Computed values

Compound; Theory; E_latt [kJ mol⁻¹]; Molar volume (V_M) [cm³/mol]; ρ [g/cm^3]
SiF2BrI; Quantum ESPRESSO (B86bPBE-XDM); 39.5; 81.5; 3.35
calculated SiBr4 structure; our DFT code (PBE-D3); 62.2; 102; 3.41